First-principles data

1. orthorhombic Sb2S3, Ta_Sb, 4c Wyckoff site, 5 S neighbors, mean distance 2.70 Å: HSE06 distance between Ta and its nearest neighbor S in the -2 charge state 2.38 Å, off-center displacement of Ta (charge state -2) 0.21 Å